Formula  System  Method  Remark  Infrared intensity (per cell, field normal to the surface) [km/mol]
α-cristobalite SiO2(101) with 4.9 single silanols per nm²  band of the symmetric C-H stretch of CH3 bonded to N (5 modes per cell) at the reacting site after the step La-O-H* + Hf(NMe2)4 → La-O-Hf(NMe2)3* + HNMe2 (earlier: LaCp3 binds at O-H and loses Cp as CpH, then H2O replaces the grafted group's Cp with OH, releasing CpH (twice)), 1.6 nm² cell  PBEsol  not checked against measurements; another conformer than in r2SCAN+rVV10; other bonds also changed, which the equation doesn't show; the product may have lower forms  220